## RhPt4Al5(1 0 1) surface (P4/m), 5.6 Å film
HISS results
density of states within about 0.2 eV of the Fermi level: 0.292 states/eV per atom